Simulation summary

| compound | case | functional | remark | result |
|---|---|---|---|---|
| gaseous In(C5Me5) | name: (pentamethylcyclopentadienyl)indium | ωB97M-V//ωB97X-D3(BJ) | not checked against measurements | vertical ionization energy 7.34 eV; adiabatic IP 6.87 eV |
| bixbyite-phase Y$_{2}$O$_{3}$(111) after hydroxylation, with 3.1 OH/nm² in bridging positions | O atom (in ClMoO2; bonded to Mo, and to Y of the surface; one of 2 alike) of the adsorbed product of the step O-H* + MoO2Cl2 → O-MoO2Cl* + HCl, coverage 0.52 per nm² | r²SCAN+rVV10 | the product may have lower forms | d_O-Mo 1.73 Å; adsorbate–substrate bond distance d(O–Y) 2.43 Å; z coordinate relative to the highest non-hydrogen atom of the slab without adsorbate 0.8 Å |
| alpha-cristobalite SiO$_{2}$ (101) surface, single silanol coverage 4.9 /nm² | reaction O-BCl2* + H2O + H2O → O-BCl(OH)* + HCl + H2O (co-reactant's ligand exchange; following O-H* + BCl3 → O-BCl2* + HCl; the grafted B is bonded to one O of the surface), 1.63 nm² cell | HSE06-D3(BJ)//r²SCAN+rVV10 | not checked against measurements | energy of co-adsorbing both molecules ahead of reaction (negative when bound) -1.66 eV; reaction energy after desorption of the gaseous product, relative to the separated reactants -0.47 eV; reaction energy from separated reactants to separated products, best site found -0.61 eV; reaction energy to the adsorbed product state, referenced to the separated reactants, before desorption -1.47 eV; E(both gaseous products desorbed) − E(both adsorbed) 1.00 eV |
| InGaZnO$_{4}$ in the amorphous phase | Zn atom (bonded to 4 O; 2.83 Å from the defect) at interstitial H (charge -1; as a hydroxyl; nearest metals Ga at 2.5 Å, In at 2.6 Å, Zn at 2.8 Å, Zn at 2.9 Å and In at 3.1 Å) | HSE06 on r²SCAN geometries | such values missed their lab check; a learned potential made the glass; it may ionize in a larger cell; metals trap two of the electrons, and in HSE06 such forms are almost never as stable as charge +1 | ⁶⁷Zn C_Q 19.0 MHz |
| HBr on a-Al$_{2}$O$_{3}$ with 7.2 F per nm² | coverage 0.90 per nm², intact | rev-vdW-DF2//r²SCAN+rVV10 | not checked against measurements; one small patch, and a learned potential made the glass; the surface is metastable, as it has a lower form; a bond of the surface opens | adsorption energy E$_{ads}$ (negative = exothermic) -0.59 eV |
| gas-phase dissociation Ir(Me-amd)(cod)⁻ → Ir(cod) + Me-amd⁻ | Me-amd: N,N'-dimethylacetamidinato, cod: 1,5-cyclooctadiene | ωB97M-V//ωB97X-D3(BJ) | not checked against measurements; more diffuse functions might bind the anion more; the ion is at best metastable; a dipole-bound anion wouldn't show in this basis | ΔE of dissociation at 0 K 2.73 eV |
| gaseous Nb(SH)2 | name: bis(sulfanyl)niobium | ωB97M-V//ωB97X-D3(BJ) | a ground state's spin is unsure | Nb 4d character of the added electron's orbital in the geometry-optimised anion 85 %; Nb 5s character of the added electron's orbital in the geometry-optimised anion 4 %; RMS radius of the excess-electron orbital in the relaxed anion 1.6 Å |
| surface step Mo(OH)* + H* → Mo* + H$_{2}$O* over Si-terminated Mo$_{3}$Si(110) | - | rev-vdW-DF2 | this method missed its lab check; the saddle is only one stage's, and another may be higher; DFT didn't follow the whole path | activation barrier from reactants adsorbed at infinite separation 1.78 eV |
| wurtzite AlN | zinc-for-aluminum substitution, in its lowest form at each charge | HSE | a charge isn't stable at this strain; not checked against measurements | formation enthalpy change of the defect in charge state +1 with +2% equibiaxial strain in the (001) plane, Fermi energy at the valence-band edge -68 meV |
| AlH$_{3}$(PH$_{3}$)⁺ → AlH$_{3}$⁺ + PH$_{3}$ (gas phase) | - | ωB97M-V//ωB97X-D3(BJ) | not checked against measurements | ΔE of dissociation at 0 K 1.81 eV |
| gaseous HfCp(OMe)3 | name: (cyclopentadienyl)trimethoxohafnium | ωB97M-V without VV10//ωB97X-D3(BJ) | - | permanent electric dipole moment 1.48 D |
| SiF$_{3}$I(ads) → SiF$_{3}$(ads) + I(ads) on Si-terminated PtSi(011) (axes b < a < c) | - | r²SCAN+rVV10//rev-vdW-DF2 | the same calculation in rev-vdW-DF2 missed its lab check | forward activation barrier from the adsorbed reactant 0.32 eV; TS energy vs. gas-phase reactant -0.08 eV |